DFT results

YbCrTeO6 (space group P-31c); a test of r2SCAN+U's magnetic order (no splitting calculated); mean AM spin splitting at the HSE06 level 0.000 eV